Relaxed structures from a DFT study of Ni on Ga's site at the As core of the Frank partial of vacancy type in GaAs (F-43m)

They can include metastable forms and reference structures, such as a clean host or a free molecule. Learned potentials proposed many of the starting structures, and made any amorphous part.

The defect in the dipole's cell (As308Ga307Ni, charge -2, net moment 1 μB), relaxed in r2SCAN:
616
Lattice="21.3215 -21.2769 -1.8854 20.0624 21.2769 1.9412 0 0 16.0337" pbc="T T T"
Ga 26.292 -11.042 0.029
As 26.295 -8.583 0.032
Ga 28.542 -7.614 0.007
As 33.071 -7.458 0.028
Ga 7.868 -6.628 0.05
Ga 35.274 -6.264 0.049
As 28.516 -5.204 0.021
Ga 24.009 -4.543 0.039
As 7.917 -4.167 0.043
Ga 30.559 -3.877 0.032
As 35.28 -3.735 0.049
Ga 10.283 -3.596 -0.014
Ga 3.359 -2.955 0.033
As 24.102 -2.108 0.034
Ga 29.541 -1.697 0.034
Ga 26.362 -1.221 0.019
Ga 12.71 -0.635 0.047
As 3.49 -0.471 0.049
As 19.102 -18.342 0.093
Ga 21.491 -17.581 0.095
As 21.583 -15.118 0.074
Ga 23.944 -14.341 0.061
Ga 16.945 -14.097 0.079
As 23.972 -11.876 0.051
As 17.001 -11.634 0.072
Ga 19.347 -10.946 0.066
Ga 12.428 -10.386 0.08
As 19.381 -8.498 0.062
As 12.445 -7.936 0.09
Ga 21.702 -7.753 0.052
Ga 14.818 -7.389 0.071
As 21.711 -5.308 0.05
As 14.854 -4.971 0.077
Ga 17.189 -4.327 0.073
Ga 37.638 -2.851 0.056
As 17.232 -1.913 0.07
Ga 19.541 -1.178 0.058
As 37.707 -0.354 0.05
As 12.598 1.711 0.847
Ga 9.486 7.554 1.78
As 7.363 6.178 1.937
As 14.088 7.645 1.913
As 9.537 10.018 1.873
As 16.306 11.021 1.945
Ga 11.686 11.326 1.904
Ga 27.468 -14.298 2.036
As 27.478 -11.792 2.04
Ga 29.694 -10.631 2.014
As 29.765 -8.164 2.029
Ga 25.154 -7.767 2.039
Ga 31.895 -6.789 2.038
As 25.155 -5.315 2.039
Ga 27.413 -4.385 2.024
As 31.891 -4.275 2.038
As 4.503 -3.835 2.039
Ga 6.895 -3.167 2.043
Ga 34.054 -2.935 2.046
As 27.731 -1.952 2.026
Ga 22.99 -1.248 2.042
As 7.15 -0.655 2.042
As 34.062 -0.303 2.041
Ga 4.805 0.311 2.033
Ga 31.87 0.998 2.03
As 22.979 1.18 2.036
Ga 25.285 1.956 2.028
As 4.965 2.814 2.01
As 32.152 3.482 2.021
Ga 7.379 3.598 2.01
Ga 34.537 4.038 2.025
As 25.294 4.364 2.018
As 18.529 4.518 2.03
Ga 27.639 4.934 2.018
Ga 20.813 5.299 2.017
As 34.648 6.524 2.015
As 27.72 7.367 2.004
As 20.841 7.74 1.988
Ga 30.099 7.876 2.008
Ga 23.153 8.481 1.994
Ga 16.331 8.575 1.955
As 30.123 10.331 2.001
As 23.185 10.925 1.982
Ga 25.525 11.611 1.99
Ga 18.61 11.863 1.961
As 25.563 14.056 1.982
As 18.637 14.321 1.954
Ga 20.978 15.105 1.966
As 21.046 17.564 1.961
As 22.677 -18.408 2.104
Ga 17.934 -17.488 2.096
As 25.121 -15.151 2.069
As 18.061 -15.01 2.083
Ga 20.424 -14.277 2.079
As 20.481 -11.815 2.069
As 13.546 -11.329 2.073
Ga 22.818 -11.046 2.057
Ga 15.901 -10.716 2.08
As 22.845 -8.587 2.053
As 15.927 -8.272 2.083
As 8.962 -7.561 2.061
Ga 18.272 -7.622 2.07
Ga 11.316 -6.956 2.073
As 18.301 -5.188 2.072
As 11.33 -4.484 2.082
Ga 20.61 -4.454 2.059
Ga 13.742 -4.113 2.075
As 20.687 -2.017 2.051
As 13.705 -1.721 2.062
Ga 16.078 -1.087 2.067
Ga 38.948 0.454 2.055
As 16.244 1.309 2.075
Ga 18.507 2.084 2.05
Ga 13.991 5.246 2.1
As 11.569 4.729 2.496
As 12.736 1.488 3.364
As 10.853 6.866 3.662
Ga 12.893 8.271 3.895
As 12.89 10.708 3.917
Ga 15.128 11.767 3.947
As 15.148 14.248 3.941
As 17.502 17.598 3.949
Ga 26.281 -11.042 4.045
As 26.286 -8.581 4.046
Ga 28.52 -7.584 4.026
As 33.076 -7.472 4.041
As 28.502 -5.184 4.036
Ga 24.016 -4.545 4.046
Ga 30.556 -3.876 4.039
As 35.28 -3.737 4.049
Ga 3.355 -2.96 4.035
As 24.108 -2.11 4.045
Ga 29.541 -1.695 4.018
Ga 19.557 -1.17 4.048
Ga 26.369 -1.226 4.041
As 3.492 -0.476 4.011
Ga 1.158 0.394 4.003
As 30.53 0.504 4.039
Ga 35.355 0.519 4.038
As 26.393 1.155 4.042
Ga 21.849 2.016 4.043
Ga 15.029 2.102 4.014
As 8.549 2.605 4.039
As 35.612 3.051 4.034
Ga 3.752 3.646 3.997
As 28.73 4.123 4.041
As 21.907 4.452 4.03
Ga 31.118 4.487 4.038
Ga 24.212 5.194 4.039
Ga 17.423 5.339 4.033
As 31.207 6.945 4.019
Ga 33.572 7.49 4.022
As 24.267 7.624 3.999
As 17.435 7.775 3.98
Ga 26.606 8.282 3.988
Ga 19.728 8.583 3.993
As 26.64 10.714 3.988
As 19.746 11.033 3.973
Ga 29.015 11.26 4.004
Ga 22.072 11.797 3.983
As 22.119 14.253 3.975
Ga 24.473 14.971 3.987
Ga 17.465 15.128 3.956
Ga 19.872 18.399 3.96
As 19.963 20.876 3.954
As 19.103 -18.343 4.104
Ga 21.493 -17.584 4.109
As 21.581 -15.12 4.087
Ga 23.941 -14.345 4.076
Ga 16.943 -14.104 4.087
As 23.964 -11.878 4.064
As 17.002 -11.642 4.082
Ga 19.349 -10.95 4.074
Ga 12.438 -10.383 4.066
As 19.385 -8.503 4.071
As 12.452 -7.934 4.055
Ga 21.706 -7.756 4.059
Ga 14.818 -7.367 4.091
Ga 7.863 -6.63 4.066
Ga 35.275 -6.267 4.056
As 21.718 -5.311 4.059
As 14.844 -4.936 4.103
Ga 17.192 -4.324 4.076
As 7.905 -4.162 4.073
Ga 37.637 -2.851 4.064
As 17.248 -1.907 4.055
Ga 12.717 -0.796 4.124
As 37.703 -0.353 4.056
As 19.553 1.262 4.082
As 15.164 4.499 4.067
Ga 10.279 -3.642 4.185
Ga 8.246 0.099 4.156
Ga 11.025 3.092 4.219
As 10.357 -1.224 4.82
Ga 28.606 1.833 4.798
Ga 9.574 7.313 5.792
As 9.602 9.87 5.834
As 7.355 6.139 5.902
As 13.997 7.535 5.93
Ga 11.686 11.303 5.923
Ga 27.502 -14.318 6.049
As 27.492 -11.807 6.035
Ga 29.722 -10.673 5.959
As 29.777 -8.191 6.004
Ga 31.893 -6.785 6.037
Ga 27.412 -4.377 6.044
As 31.89 -4.269 6.044
As 4.473 -3.848 6.048
As 27.747 -1.947 6.044
Ga 22.976 -1.259 6.047
As 34.121 -0.333 6.05
Ga 4.668 0.332 6.038
Ga 31.929 0.878 6.04
As 22.936 1.169 6.047
Ga 25.213 1.915 6.037
As 4.953 2.816 6.001
As 32.148 3.419 6.031
Ga 7.386 3.587 6.02
Ga 34.522 4.028 6.036
As 25.336 4.345 6.026
Ga 13.888 5.088 6.046
Ga 27.664 5.067 6.024
Ga 20.797 5.289 6.036
As 34.646 6.516 6.029
As 27.706 7.464 6.013
As 20.852 7.733 5.995
Ga 30.103 7.893 6.017
Ga 16.249 8.517 5.974
Ga 23.162 8.482 6.002
As 30.132 10.344 6.012
As 23.186 10.924 5.99
As 16.283 10.981 5.958
Ga 25.531 11.591 5.999
Ga 18.59 11.844 5.973
As 25.563 14.042 5.994
As 18.627 14.307 5.964
Ga 20.969 15.097 5.975
As 21.042 17.559 5.967
As 22.689 -18.407 6.116
Ga 17.933 -17.488 6.105
As 25.139 -15.152 6.076
As 18.059 -15.009 6.094
Ga 20.421 -14.277 6.089
As 20.479 -11.813 6.08
As 13.537 -11.307 6.086
Ga 22.815 -11.043 6.068
Ga 15.899 -10.721 6.085
As 22.843 -8.585 6.065
As 15.927 -8.28 6.086
Ga 25.152 -7.762 6.051
As 8.977 -7.565 6.07
Ga 18.271 -7.626 6.075
Ga 11.364 -7.078 6.087
As 25.155 -5.31 6.053
As 18.298 -5.195 6.074
As 11.417 -4.655 6.099
Ga 20.607 -4.459 6.063
Ga 13.757 -4.006 6.11
Ga 6.845 -3.167 6.077
Ga 34.069 -2.951 6.054
As 20.671 -2.025 6.057
As 13.855 -1.568 6.138
Ga 16.203 -1.039 6.075
As 6.925 -0.641 6.097
Ga 38.956 0.452 6.063
As 16.044 1.365 6.125
Ga 18.373 2.101 6.072
As 18.5 4.531 6.06
As 12.113 3.444 6.333
As 10.409 -1.177 7.35
Ga 28.607 1.835 7.272
As 10.72 6.834 7.844
Ga 12.827 8.188 7.932
As 12.876 10.656 7.933
Ga 26.293 -11.043 8.045
As 26.295 -8.583 8.049
Ga 28.542 -7.614 8.023
As 33.071 -7.457 8.047
As 28.515 -5.204 8.038
Ga 30.558 -3.877 8.05
Ga 10.296 -3.597 8.007
Ga 26.362 -1.222 8.037
Ga 8.344 0.184 7.982
Ga 1.163 0.396 8.039
As 30.527 0.505 8.038
As 26.394 1.159 8.032
As 8.586 2.802 8.047
As 35.612 3.049 8.041
Ga 3.772 3.647 8.008
As 28.73 4.13 8.012
As 21.914 4.45 8.035
Ga 31.119 4.49 8.02
Ga 24.216 5.194 8.013
As 31.207 6.947 8.021
Ga 33.569 7.505 8.028
As 24.265 7.624 8.012
As 17.441 7.775 7.976
Ga 26.605 8.281 8.034
Ga 19.733 8.58 7.989
As 26.638 10.712 8.015
As 19.747 11.03 7.979
Ga 29.011 11.26 8.015
Ga 15.108 11.751 7.955
Ga 22.071 11.793 7.991
As 15.142 14.241 7.951
As 22.112 14.248 7.983
Ga 24.463 14.962 7.993
Ga 17.462 15.126 7.965
As 17.503 17.599 7.958
Ga 19.878 18.401 7.97
As 19.987 20.879 7.962
As 19.103 -18.342 8.11
Ga 21.493 -17.581 8.113
As 21.584 -15.118 8.091
Ga 23.945 -14.341 8.078
Ga 16.945 -14.096 8.097
As 23.972 -11.876 8.067
As 17.001 -11.632 8.092
Ga 19.348 -10.945 8.084
Ga 12.431 -10.382 8.102
As 19.382 -8.497 8.082
As 12.45 -7.93 8.12
Ga 21.703 -7.752 8.07
Ga 14.818 -7.366 8.084
Ga 7.873 -6.623 8.071
Ga 35.273 -6.264 8.067
As 21.711 -5.307 8.07
As 14.852 -4.939 8.096
Ga 24.01 -4.542 8.056
Ga 17.196 -4.324 8.077
As 7.926 -4.159 8.064
As 35.28 -3.735 8.066
Ga 3.361 -2.955 8.056
Ga 37.638 -2.851 8.074
As 24.102 -2.108 8.053
As 17.264 -1.91 8.084
Ga 29.541 -1.697 8.053
Ga 19.564 -1.174 8.072
As 3.496 -0.471 8.068
As 37.706 -0.354 8.069
Ga 35.356 0.517 8.063
As 19.553 1.258 8.052
Ga 21.847 2.015 8.052
As 15.098 4.513 8.09
Ga 17.37 5.34 8.068
Ga 12.756 -0.617 8.153
Ga 14.931 2.105 8.232
Ga 10.754 4.296 8.155
As 12.579 1.728 8.87
Ga 9.491 7.551 9.804
As 14.086 7.638 9.937
As 9.54 10.017 9.891
Ga 11.687 11.327 9.926
Ga 27.47 -14.296 10.05
Ga 29.693 -10.628 10.029
As 29.764 -8.161 10.046
Ga 27.412 -4.385 10.042
As 27.729 -1.952 10.045
Ga 4.831 0.312 10.044
Ga 31.87 0.998 10.047
Ga 25.286 1.957 10.047
As 4.97 2.816 10.026
As 32.152 3.482 10.039
Ga 7.386 3.595 10.044
Ga 34.537 4.038 10.042
As 25.296 4.365 10.037
Ga 27.64 4.936 10.036
Ga 20.81 5.301 10.037
As 7.367 6.178 9.952
As 34.649 6.524 10.034
As 27.722 7.369 10.023
As 20.84 7.741 10.006
Ga 30.1 7.879 10.027
Ga 23.153 8.483 10.012
Ga 16.326 8.571 9.976
As 30.125 10.335 10.022
As 23.187 10.927 10
As 16.305 11.017 9.964
Ga 25.527 11.615 10.008
Ga 18.608 11.861 9.98
As 25.568 14.06 10
As 18.637 14.319 9.972
Ga 20.978 15.104 9.986
As 21.048 17.564 9.98
As 22.68 -18.408 10.121
Ga 17.935 -17.488 10.113
As 25.123 -15.151 10.084
As 18.062 -15.009 10.1
Ga 20.425 -14.276 10.096
As 20.481 -11.813 10.087
As 27.478 -11.791 10.055
As 13.546 -11.324 10.094
Ga 22.818 -11.045 10.074
Ga 15.899 -10.704 10.095
As 22.844 -8.586 10.071
As 15.923 -8.257 10.098
Ga 25.154 -7.766 10.056
Ga 18.269 -7.613 10.086
As 8.973 -7.54 10.083
Ga 11.323 -6.91 10.095
Ga 31.895 -6.786 10.055
As 25.154 -5.314 10.057
As 18.293 -5.18 10.09
Ga 20.604 -4.451 10.075
As 11.351 -4.432 10.109
As 31.891 -4.273 10.055
Ga 13.758 -4.019 10.098
As 4.518 -3.829 10.058
Ga 6.914 -3.149 10.073
Ga 34.055 -2.935 10.064
As 20.684 -2.015 10.076
Ga 22.987 -1.248 10.062
Ga 16.074 -1.092 10.065
As 7.184 -0.643 10.069
As 34.062 -0.303 10.059
Ga 38.951 0.454 10.071
As 22.981 1.18 10.057
As 16.23 1.304 10.108
Ga 18.487 2.089 10.077
As 18.525 4.52 10.05
Ga 13.984 5.236 10.125
As 13.714 -1.636 10.198
As 11.575 4.696 10.537
As 12.609 1.281 11.341
As 10.853 6.859 11.686
Ga 12.886 8.266 11.917
As 12.892 10.705 11.937
Ga 28.519 -7.582 12.043
Ga 29.539 -1.694 12.036
As 3.506 -0.473 12.025
Ga 1.169 0.394 12.017
Ga 14.892 2.002 12.021
Ga 3.755 3.646 12.014
As 21.907 4.453 12.047
As 31.208 6.947 12.036
Ga 33.572 7.494 12.04
As 24.27 7.628 12.017
As 17.424 7.752 11.997
Ga 26.609 8.29 12.006
Ga 19.718 8.572 12.011
As 26.647 10.724 12.006
As 19.744 11.026 11.99
Ga 29.021 11.278 12.023
Ga 15.128 11.766 11.966
Ga 22.071 11.797 12.001
As 15.149 14.247 11.959
As 22.123 14.254 11.992
Ga 24.479 14.978 12.007
Ga 17.466 15.128 11.973
As 17.503 17.598 11.966
Ga 19.874 18.399 11.978
As 19.968 20.877 11.97
As 19.104 -18.343 12.12
Ga 21.494 -17.585 12.125
As 21.582 -15.12 12.103
Ga 23.942 -14.345 12.092
Ga 16.943 -14.101 12.102
As 23.965 -11.878 12.08
As 17.001 -11.637 12.095
Ga 26.281 -11.042 12.061
Ga 19.348 -10.945 12.091
Ga 12.436 -10.367 12.082
As 26.287 -8.58 12.062
As 19.381 -8.497 12.088
As 12.45 -7.916 12.071
Ga 21.703 -7.753 12.076
As 33.076 -7.469 12.057
Ga 14.814 -7.34 12.106
Ga 7.888 -6.578 12.085
Ga 35.275 -6.266 12.072
As 21.712 -5.308 12.076
As 28.502 -5.182 12.053
As 14.827 -4.914 12.125
Ga 24.012 -4.545 12.064
Ga 17.174 -4.31 12.093
As 7.97 -4.103 12.097
Ga 30.556 -3.874 12.056
As 35.28 -3.736 12.066
Ga 3.362 -2.956 12.052
Ga 37.638 -2.85 12.08
As 24.103 -2.11 12.066
As 17.23 -1.897 12.078
Ga 19.536 -1.172 12.071
Ga 26.364 -1.227 12.06
Ni 12.68 -0.855 12.112
As 37.706 -0.353 12.072
As 30.53 0.504 12.056
Ga 35.357 0.519 12.055
As 26.394 1.154 12.059
As 19.547 1.261 12.1
Ga 21.842 2.017 12.061
As 8.543 2.607 12.061
As 35.613 3.052 12.05
As 28.732 4.124 12.059
As 15.135 4.423 12.076
Ga 31.119 4.489 12.055
Ga 24.212 5.197 12.057
Ga 17.387 5.307 12.051
Ga 10.352 -3.472 12.21
Ga 8.331 0.078 12.2
Ga 11.041 2.997 12.207
As 10.531 -1.039 12.845
Ga 28.608 1.834 12.815
Ga 9.566 7.326 13.799
As 7.352 6.148 13.92
As 13.994 7.507 13.943
As 9.599 9.878 13.851
Ga 11.686 11.306 13.938
Ga 29.719 -10.668 13.975
As 29.777 -8.187 14.022
As 13.764 -1.558 14.033
As 4.952 2.818 14.018
As 32.149 3.419 14.047
Ga 7.384 3.595 14.026
As 25.337 4.346 14.042
Ga 27.665 5.069 14.04
Ga 20.789 5.286 14.05
As 34.647 6.517 14.046
As 27.708 7.466 14.029
As 20.852 7.732 14.01
Ga 30.104 7.898 14.034
Ga 16.243 8.504 13.989
Ga 23.163 8.488 14.017
As 30.133 10.35 14.028
As 23.195 10.932 14.006
As 16.282 10.972 13.974
Ga 25.541 11.61 14.015
Ga 18.588 11.84 13.989
As 25.586 14.066 14.011
As 18.628 14.304 13.98
Ga 20.971 15.097 13.991
As 21.047 17.56 13.983
As 22.688 -18.407 14.133
Ga 17.933 -17.487 14.12
As 25.138 -15.151 14.094
As 18.059 -15.008 14.109
Ga 20.421 -14.276 14.104
Ga 27.499 -14.315 14.064
As 20.479 -11.812 14.095
As 27.491 -11.805 14.054
As 13.536 -11.306 14.097
Ga 22.815 -11.043 14.084
Ga 15.898 -10.718 14.099
As 22.842 -8.584 14.081
As 15.923 -8.278 14.096
Ga 25.151 -7.762 14.068
As 8.978 -7.557 14.083
Ga 18.266 -7.619 14.093
Ga 11.359 -7.046 14.097
Ga 31.893 -6.782 14.053
As 25.154 -5.31 14.069
As 18.288 -5.188 14.092
As 11.417 -4.627 14.109
Ga 20.598 -4.458 14.081
Ga 27.411 -4.377 14.061
As 31.891 -4.267 14.06
As 4.482 -3.843 14.063
Ga 6.855 -3.146 14.088
Ga 34.07 -2.949 14.07
As 20.658 -2.024 14.078
As 27.747 -1.948 14.06
Ga 22.965 -1.259 14.068
Ga 16.108 -1.079 14.096
As 6.932 -0.631 14.113
As 34.123 -0.332 14.066
Ga 4.68 0.331 14.058
Ga 38.959 0.452 14.078
Ga 31.93 0.879 14.057
As 22.936 1.169 14.061
As 16.013 1.335 14.12
Ga 25.214 1.916 14.053
Ga 18.34 2.089 14.078
Ga 34.523 4.029 14.053
As 18.491 4.52 14.073
Ga 13.885 5.05 14.057
Ga 13.757 -3.966 14.154
As 12.098 3.411 14.349
Ga 28.608 1.835 15.288
As 10.362 -1.185 15.418
As 10.71 6.843 15.851
Ga 12.827 8.185 15.939
As 12.877 10.654 15.945
Ga 8.342 0.183 16.012
As 26.394 1.159 16.048
Ga 3.77 3.647 16.02
As 28.731 4.13 16.028
As 21.912 4.448 16.048
Ga 31.119 4.49 16.035
Ga 24.215 5.193 16.027
As 31.208 6.948 16.036
Ga 33.568 7.507 16.043
As 24.265 7.624 16.027
As 17.443 7.773 15.991
Ga 26.604 8.283 16.049
Ga 19.734 8.58 16.004
As 26.639 10.715 16.03
As 19.748 11.03 15.995
Ga 29.011 11.267 16.03
Ga 15.108 11.751 15.969
Ga 22.072 11.796 16.006
As 15.142 14.24 15.966
As 22.115 14.25 15.998
Ga 24.466 14.969 16.007
Ga 17.462 15.126 15.979
As 17.504 17.599 15.973
Ga 19.88 18.402 15.984
As 19.992 20.88 15.976
Ga 1.159 0.395 16.058
As 30.528 0.505 16.054
Ga 35.357 0.517 16.079
As 19.548 1.254 16.053
Ga 21.843 2.013 16.063
As 8.581 2.808 16.058
As 35.613 3.049 16.057
Ga 10.736 4.311 16.143
As 15.102 4.506 16.107
Ga 17.372 5.338 16.081
Ga 14.941 2.097 16.221
